Computed values

crystal  symmetry  system  functional  remark  result
ordered Hf0.5Zr0.5O2  Pc, #7  vacant O site paired with Al incorporated on the Hf sublattice, polar orthorhombic phase, Hf and Zr in alternate (001) planes, charge 0, spin 1/2, on the O site with 2 Hf and 2 Zr at a mean 2.19 Å, about C1 symmetry, nucleus: Al with 6 O at 1.90 to 2.14 Å, part of the defect, 3.79 Å from the atom with the most spin  PBEsol on HSE06 geometries  the isotropic part lacks core polarization  ²⁷Al isotropic hyperfine coupling constant 0.81 MHz; axial hyperfine coupling constant b of ²⁷Al with A∥ = a + 2b 0.38 MHz
a-SiO2 terminated by OH at an areal density of 4.1 nm⁻²  -  band of the antisymmetric Si-O stretch of O bonded to two Si (the higher in wavenumber of 2 such; one mode per cell) at the reacting site after the step O-H* + O-SiMe2(NMe2)* → (O)2SiMe2* + HNMe2 (earlier: SiMe2(NMe2)2 binds at O-H and loses NMe2 as HNMe2), A_cell = 1.5 nm²  DFT-PBEsol  not checked against measurements; one small patch, and a learned potential made the glass; the product may have lower forms  IIR per cell (E ⊥ surface) 340 km/mol
water attack on SiH(OH)2–OSiH3 (molecular model of hydridosilsesquioxane) in the aqueous phase with cleavage of the Si–O bond  -  associative pathway in pure water, 3 extra explicit H2O  DLPNO-CCSD(T)/CBS//B3LYP-D4 plus ωB97M-V/SMD solvation  this method missed its lab check  free energy of the pre-reaction complex with respect to the isolated reactants at 25 °C 15.6 kJ/mol; free energy ΔG of the reaction intermediate referenced to infinitely separated reactants (adduct, 25 °C) 90.9 kJ/mol; ΔG of the product complex vs. separated reactants (25 °C) 25.8 kJ/mol
thermal-mode ALD Ru on Ru(0001) (precursor: RuCl4, co-reactant: Si2H6)  -  doses: 10 Pa for 2 s then 100 Pa for 10 s, with 5 s purges  a mean-field microkinetic model on optB88-vdW//rev-vdW-DF2 (worse than guessing on published processes)  this model missed its lab check; some by-products' volatility is assumed; self-limited growth  net Ru deposition per ALD cycle at 200 °C 8.3 atoms/nm²; net Ru deposition per ALD cycle at 300 °C 10 atoms/nm²
gas-phase reaction Co(CO)3(NO) → Co(CO)2(NO) + CO  -  -  ωB97M-V//PBE0-D3(BJ)  this method missed its lab check; the functionals disagree widely; spin-contaminated  bond strength as the dissociation enthalpy at T = 298 K 116.7 kJ/mol; Gibbs free energy of reaction at 298 K and 1 bar 67 kJ/mol; Gibbs free energy of reaction at 500 K and 1 bar 32 kJ/mol; Gibbs free energy of reaction at 700 K and 1 bar -2 kJ/mol
the reaction Al(C2H5)2(EtCp)* → Al(C2H5)(EtCp)* + C2H5* on Al/Ir-terminated IrAl(110)  -  -  r2SCAN+rVV10//rev-vdW-DF2  the same calculation in rev-vdW-DF2 missed its lab check  activation barrier relative to the adsorbed reactant 0.49 eV; energy of the activated complex relative to the reactant in the gas phase -3.47 eV
initially adsorbate-free monoclinic HfO2(001) (restructured, HF uptake of 5.7 molecules nm⁻²)  -  reaction HF(g) → HF(surface, split or whole), A = 1.05 nm² per surface cell  RPA@PBEsol//r2SCAN+rVV10  not checked against measurements; a rebuilt layer, which a real surface needn't reach  avg. reaction energy, zero to current coverage -2.04 eV
reaction Sc(MeCp)2* → Sc(MeCp)* + (MeCp)* on Al/Sc-terminated Al3Sc(111)  -  -  r2SCAN+rVV10//rev-vdW-DF2  this method puts whole depositions too far uphill  reaction energy for separately adsorbed reactants and products -0.10 eV
BH3 adsorbed on Si0.5Ge0.5(100)-(2×1), with one H on each dimer atom  -  coverage 0.82 per nm², intact  r2SCAN+rVV10  one random arrangement of the alloy  surface deformation energy 0.33 eV; ΔE_def of the adsorbate 0.51 eV; interaction energy between the distorted adsorbate and distorted surface -1.73 eV; change in nonlocal dispersion energy on adsorption -0.12 eV; zero-point vibrational energy difference upon adsorption 0.12 eV; highest adsorbate harmonic frequency 2619 cm⁻¹
β-Si3N4(0001) functionalized with Si-H (6.0 nm⁻²) and NH (6.0 nm⁻²)  -  reaction BuSH → SBu* + H* (by S-H scission, opening one of the surface's Si-N bonds; BuSH = butanethiol), 1.50 nm² supercell, gas pressure 10 Pa  transition-state theory on rev-vdW-DF2//r2SCAN+rVV10  this method missed its lab check on sticking probabilities; a lower path may exist; with estimated vibrations  log10 of the rate constant from the adsorbed state in s⁻¹ at 250 °C -6.4
bare Ge(100), with buckled dimers (p(2×2))  -  reaction Ge2H6 → GeH3* + GeH3*, 1.28 nm² cell  HSE06-D3(BJ)//r2SCAN+rVV10  not checked against measurements; other bonds change too  ΔE_rxn (separated reactants → adsorbed products) -0.68 eV
gallium zinc oxide (amorphous, 1 Ga per 1 Zn)  -  Ga atom (bonded to 4 O; 3.24 Å from the defect) at an O vacancy (charge +2; the missing O was bonded to 1 Ga and 3 Zn; nearest metals Zn at 2.0 Å, Zn at 2.3 Å, Zn at 2.5 Å, Ga at 3.2 Å and Ga at 3.2 Å)  DFT-r2SCAN  not checked against measurements; a learned potential made the glass; includes a lasting rearrangement of the glass; without the cell's charged background, about 0.2 eV higher per unit of positive charge; with the core hole its sign may differ  ΔEB(Ga 1s, initial state) with respect to the pristine-film Ga average 0.32 eV; change in the atom's initial-state Ga 1s binding energy on introducing the defect 0.57 eV
Ta(CH3)2Cl* → Ta(CH3)Cl* + CH3* on the N-terminated ε-TaN(10-11) surface  -  -  harmonic transition-state theory on RPBE//rev-vdW-DF2  -  log10(kf/s⁻¹) at 200 °C 10.6; log10(kf/s⁻¹) at 300 °C 11.1; log10(kf/s⁻¹) at 400 °C 11.4; log10 of the reverse rate constant in s⁻¹ at 300 °C, per site at unit coverages 5.4
wurtzite aluminum nitride  -  As incorporated on the N sublattice, charge 0, atom: As with 4 Al at 2.23 to 2.27 Å, part of the defect  PBEsol ΔSCF on r2SCAN geometries  such values missed their lab check  As 3d core-level shift with respect to As_Al in the +2 charge state -5.85 eV
half-Heusler MgNiSb  F-43m  averaged over orientations, single crystal with fully diffuse surfaces  RPBE + a Boltzmann size-effect model  not checked against measurements; its bulk resistivity comes from a calculation that missed its lab check  ρ(295 K) of a square wire, w = h = 5 nm 31.0 μΩ cm; ρ(295 K) of a square wire, w = h = 10 nm 20.3 μΩ cm; ρ(295 K) of a square wire, w = h = 20 nm 14.9 μΩ cm; ρ(295 K) of a square wire, w = h = 50 nm 11.7 μΩ cm
Li adatom on free-standing monolayer 2H-MoTe2  -  -  DFT-HSE06  -  stable charge state at midgap Fermi level 1 e; highest stable charge state 1 e; q_min (stable charge states) 0.00 e
Mo–ring bond cleavage in adsorbed Mo(cyclo[C(CHCH3)CHCHCHCH]) on Mo(110), giving Mo* and cyclo[C(CHCH3)CHCHCHCH]*  -  -  RPBE//rev-vdW-DF2  the barrier may be far too high, as the path may not begin at the reactant's lowest pose  activation barrier relative to the adsorbed reactant 0.14 eV
osmium monosilicide (OsSi)  Pm-3m, #221  native Si interstitial  DFT-r2SCAN  this method missed its lab check on diffusion in compounds; uses lower magnetic states in which it wasn't relaxed  E_mig 0.03 eV; activation energy for diffusion (formation + migration), stoichiometric crystal at 300 °C 6.82 eV
the gas-phase dissociation ZrCp(OH)2⁺ → ZrCp(OH)⁺ + OH  -  -  ωB97M-V//ωB97X-D3(BJ)  not checked against measurements  ΔE of dissociation at 0 K 5.23 eV
gas-phase dissociative electron attachment e⁻ + PhOMe → OPh⁻ + CH3  -  parent molecule: anisole  r2SCAN-D4//ωB97X-D3(BJ)  not checked against measurements  minimum energy thermochemically required for the reaction at 0 K 0.25 eV
gaseous GaEt2⁻  -  singlet, anion of: diethylgallium  ωB97X-D3(BJ)  -  net atomic charge of gallium in the Hirshfeld scheme -0.17 e; q_Hirshfeld per Et ligand -0.41 e
hydroxylated α-Al2O3(0001), with 15.3 bridging OH per nm²  -  band of the O-H stretch of weakly hydrogen-bonded OH bonded to two Al (the lower in wavenumber of 2 such; one mode per cell) at the reacting site after the step O-H* + MoOCl4 → O-MoOCl3* + HCl, 1.4 nm² cell  rev-vdW-DF2  such values missed their lab check in r2SCAN+rVV10; the product may have lower forms  harmonic wavenumber 3440 cm⁻¹
c-Ge (Fd-3m) at a substitutional In doping level of 6.8×10²⁰ cm⁻³ (atomic fraction 1.56%)  -  periodic arrangement of neutral dopant atoms, undoped bulk r2SCAN cell dimensions, without spin-orbit coupling, E_CBM evaluated at L  TASK on r2SCAN geometries  not checked against measurements  VBM shift upon doping, with host-core alignment 0.139 eV; retained spectral weight at the valence band maximum (VBM) 94 %; fraction of the valence band edge state on indium 3.5 %; doping-induced conduction band edge shift (aligned at the host cores) 0.063 eV; retained spectral weight at the conduction band minimum (CBM) 96 %; percentage contribution of indium to the conduction band minimum (CBM) 0.5 %
a-Ta2O5 with an OH site density of 4.7 sites/nm²  -  reaction O-H* + Ru(tmm)(CO)3 → O-Ru(CO)3(tmm·H)* (Ru(tmm)(CO)3 = tricarbonyl(trimethylenemethane)ruthenium) at a full inhibitor layer of butanethiol (bound by BuSH + OH* → C4H9S* + H2O; 3.1 per nm²), less one molecule per cell,, 1.27 nm² supercell, gas pressure 10 Pa  transition-state theory on r2SCAN+rVV10  not checked against measurements; an unconfirmed saddle; one patch of a glass that a learned potential made; the product can fall back, so it assumes a further step that takes 1 s; the slab has a lower form; with estimated vibrations  base-10 logarithm of the per-site net rate in s⁻¹ at 150 °C, assuming no competing reactions -4.1; base-10 logarithm of the per-site net rate in s⁻¹ at 250 °C, assuming no competing reactions -6.1; base-10 logarithm of the per-site net rate in s⁻¹ at 350 °C, assuming no competing reactions -7.4
*CH3CH(CH3)NC(CH3)(O)NCH(CH3)CH3 → *CH3CH(CH3)NC(CH3)(O)NC(CH3)CH3 + *H over Co(0001)  -  -  optB88-vdW//rev-vdW-DF2  not checked against measurements  reaction energy for separately adsorbed reactants and products -0.30 eV
bixbyite indium oxide  -  vanadium incorporated on the In sublattice, most stable configuration of each charge state  DFT-r2SCAN  not checked against measurements  defect relaxation volume for q = 0 -7.1 Å^3
substitutional Ru on the Ta site in amorphous Ni50Ta50  -  averaged over sites  DFT-r2SCAN  a learned potential made the glass  Bader charge of Ru -0.98 e; QTAIM atomic volume of Ru 17.8 Å^3; Ru magmom 0.0 Bohr magnetons; first-neighbour distance of the Ru atom 2.50 Å
hydrogenated amorphous carbon (a-C:H) with 36% H (modelled as C96H54)  -  one H2O molecule, at one cell's bottleneck, in a ring of 17 C atoms, centred 1.56 Å from the nearest atom of the undisturbed glass, closest contact O to H 1.92 Å  r2SCAN on r2SCAN+rVV10 geometries  not checked against measurements; the glass is a bond-switching model; for the intact gas, which may also react with the glass  Ea for permeation (highest transition state on the easiest route through the glass vs. the free gas) 1.28 eV; migration energy Em (deepest site to the peak of the lowest-barrier path across the glass) 1.63 eV
an O vacancy in a stack of amorphous Al2O3 between Mo(110) electrodes with 6.2 more O per nm²  -  5.9 Å from the electrode's outer plane at interface 2, in the amorphous Al2O3, at a site bonded to 3 Al, 8.9×10¹³ per cm²  LAK  one site in one model; unstable Bader basins  electron transfer to the electrode from the defect (QTAIM/Bader), number of electrons 0.01
Li2AuSb  F-43m, #216  crystal structure from r2SCAN  LAK  the lattice has imaginary phonons at 295 K in one or more functionals  areal ballistic conductance for transport normal to the (001) plane 0.0574 ×10¹⁵ S/m²; areal ballistic conductance for transport normal to the (110) plane 0.0558 ×10¹⁵ S/m²; areal ballistic conductance for transport normal to the (111) plane 0.0534 ×10¹⁵ S/m²
cobalt disilicide (CoSi2)  Fm-3m, #225  substrate-free layer, 1.84 nm thick, parallel to the (111) plane, 18 atomic layers thick, terminated on each side by Si 0.77 Å above the next Co plane before relaxation, ordered top-side O adsorption at 8.2×10¹⁴ atoms/cm², [10-1] transport at 300 K  RPBE on rescaled r2SCAN geometries  not checked against measurements  ballistic conductance per unit width G/W 16.6 G₀/nm; G_ballistic/A 0.691 ×10¹⁵ S/m²; area-normalized ballistic conductance relative to bulk 0.882; σ/σ_bulk in the constant relaxation time approximation with τ = τ_bulk 0.620; ballistic conductance relative to the clean film along the same crystal direction 0.868
gaseous GeMe3(NHMe)  -  name: trimethyl(methylamino)germane  r2SCAN-D4//ωB97X-D3(BJ)  not checked against measurements  vertical ionization potential 8.01 eV; adiabatic IP 7.43 eV